First-principles data

Task: estimate the ωB97X-D3(BJ) result for gaseous MnO2⁺ (triplet, cation of: manganese dioxide) (remark: a ground state's spin is unsure).
Answer: Hirshfeld charge on Mn 1.14 e, q$_{Hirshfeld}$ per O atom -0.07 e, Hirshfeld N$_{α}$ − N$_{β}$ for the Mn atom 2.00 and Hirshfeld spin on each O 0.00

Task: estimate the ωB97X-D3(BJ) result for gaseous Mn(EtCp)2 (name: bis(ethylcyclopentadienyl)manganese) (remark: a ground state's spin is unsure).
Answer: Hirshfeld charge on Mn 0.09 e, Hirshfeld charge on each ethylcyclopentadienyl ligand -0.05 e, Hirshfeld N$_{α}$ − N$_{β}$ for the Mn atom 0.96 and Hirshfeld spin population on each ethylcyclopentadienyl ligand 0.02